DFT results

We ran DFT-PBEsol on interstitial Ni in wurtzite GaN (P63mc) (neutral) (remark: rough, as an atom is too loosely held to be harmonic) and found that its on-site force constant of Ni (softest direction) is 7.2 eV/Å², its on-site force constant of Ni (intermediate direction) is 18.4 eV/Å² and its on-site force constant of Ni (stiffest direction) is 21.6 eV/Å².